Computed values

a-InGaZnO4 at a low density of 4.75 g/cm³, O atom (bonded to 1 In, 1 Ga and 1 Zn; 2.80 Å from the defect) at interstitial H (charge -1; as H on metal; nearest metals Ga at 1.6 Å, In at 2.9 Å, Zn at 2.9 Å, In at 3.1 Å and Zn at 3.1 Å) by DFT-r2SCAN (remark: not checked against measurements; a learned potential made the glass; the structure isn't a minimum in HSE06; usually not the lowest form at this charge; includes a lasting rearrangement of the glass; without the cell's charged background, about 0.2 eV higher per unit of positive charge; with the core hole its sign may differ) => initial-state O 1s binding-energy shift (relative to its element's mean in the defect-free film) -0.32 eV, initial-state O 1s binding-energy shift (relative to the same atom without the defect) -0.17 eV